1. orthorhombic BaCo₂O₅Sr [Pmmm]: r2SCAN+U D_calc 5.90 g/cm3
2. monoclinic F₃O₃PSr₂ [Cc]: r²SCAN D_calc 4.08 g/cm3, E_hull (compound itself excluded from the hull) 21 meV atom⁻¹, cohesive energy (E_coh) 5.48 eV per atom
3. rhombohedral N₂NaTa [R3̄m]: GGA-PBE D_calc 7.93 g/cm3, E_hull (compound itself excluded from the hull) -175 meV atom⁻¹, cohesive energy (E_coh) 5.84 eV per atom
4. tetragonal ThSi₂ (thorium disilicide) [I4₁/amd]: r²SCAN D_calc 7.77 g/cm3, E_hull (compound itself excluded from the hull) 14 meV atom⁻¹, cohesive energy (E_coh) 5.71 eV per atom, electronic DOS g(E_F) 0.68 per eV per atom [observed: density 7.79 g/cm³ (α, tetragonal, theoretical (X-ray) density)]
5. orthorhombic Cl₅ISn₂Sr [Ama2]: r2SCAN+rVV10 D_calc 4.11 g/cm3, cohesive energy (E_coh) 3.54 eV per atom
6. LiBe4Al3N6 [P-3m1]: r²SCAN D_calc 3.00 g/cm3, E_hull (compound itself excluded from the hull) 104 meV atom⁻¹, cohesive energy (E_coh) 5.26 eV per atom
7. hexagonal MnNiY [P6₃/mmc]: r²SCAN D_calc 5.95 g/cm3, cohesive energy (E_coh) 4.17 eV per atom, electronic DOS g(E_F) 0.608 per eV per atom
8. trigonal ZnWO₄ (zinc tungstate) [P3₁21]: r²SCAN D_calc 4.78 g/cm3, E_hull (compound itself excluded from the hull) 78 meV atom⁻¹, cohesive energy (E_coh) 5.53 eV per atom [observed: ZnWO4 (wolframite, P2/c): density 7.872 g/cm³ (298 K, X-ray diffraction)]
9. Rh4CuAl3 [Pmmm]: r²SCAN D_calc 8.85 g/cm3, cohesive energy (E_coh) 5.46 eV per atom, electronic DOS g(E_F) 0.426 per eV per atom
10. cubic CaF₆Sn [Fm3̄m]: r2SCAN+U D_calc 3.03 g/cm3, E_hull (compound itself excluded from the hull) -88 meV atom⁻¹
11. Sr2AsI [R-3m]: r²SCAN D_calc 4.33 g/cm3, cohesive energy (E_coh) 3.63 eV per atom
12. tetragonal AlKTe₂ [I4/mcm]: r²SCAN D_calc 4.07 g/cm3, cohesive energy (E_coh) 3.21 eV per atom
13. monoclinic CCl₂Eu₂N₂ [C2/m]: r²SCAN D_calc 4.80 g/cm3, E_hull (compound itself excluded from the hull) -42 meV atom⁻¹, cohesive energy (E_coh) 5.21 eV per atom
14. triclinic F₆Li₂NiRb [P1̄]: r2SCAN+U D_calc 3.53 g/cm3, E_hull (compound itself excluded from the hull) 80 meV atom⁻¹
15. orthorhombic CsDyTe₃Zn [Cmcm]: r²SCAN D_calc 5.60 g/cm3, E_hull (compound itself excluded from the hull) -23 meV atom⁻¹ [observed: density 5.803 g/cm³ (orthorhombic, 153 K, calculated from X-ray cell)]
16. hexagonal GePd₃Pt₃Sn₂ [P6̄2m]: r²SCAN D_calc 13.42 g/cm3, E_hull (compound itself excluded from the hull) 18 meV atom⁻¹, cohesive energy (E_coh) 4.91 eV per atom, electronic DOS g(E_F) 0.18 per eV per atom